formula  space group  system  theory  remark  dissociation barrier of adsorbed CO (MLIP, on MLIP-relaxed structures) [eV]  ETS for CO dissociation (relaxed and evaluated with an ML potential) [eV]  machine-learned force field (MLFF) energy of side-by-side CO dissociation products at MLFF-optimized geometries [eV]
Ta4AlC3  P63/mmc  (0001) surface  PET-MAD, on structures that it relaxed and DFT didn't  on the Ta side of (0001), next to Ta  1.32  -1.26  -2.97